| crystal | system | functional | remark | TS energy shift, covered minus clean surface, gas-referenced [eV] |
|---|---|---|---|---|
| the reaction CH3CH2I* → CH2CH2I* + H* on Ru(0001) precovered with 9.8 CO per nm² | 1.02 nm² cell | rev-vdW-DF2 | this method missed its lab check on clean surfaces' barriers; only an estimate, as no saddle converged; the clean surface's value is doubtful; further bonds break past the saddle | 1.08 |
| the reaction Ir(EtCp)(cod)* + H* → Ir(cod)* + EtCpH* on Ir(211) precovered with 5.5 H per nm² | 1.82 nm² cell, EtCpH: 1-ethylcyclopentadiene, cod: 1,5-cyclooctadiene | optB88-vdW//rev-vdW-DF2 | the same calculation in rev-vdW-DF2 missed its lab check on clean surfaces' barriers; the barrier may be far too high, as the path may not begin at the reactant's lowest pose; the clean surface's value is doubtful; the barrier may be too low, as DFT didn't follow the whole path; the clean surface was searched harder than the layer; only an estimate, as no saddle converged; the clean surface's cell may differ in width | 2.58 |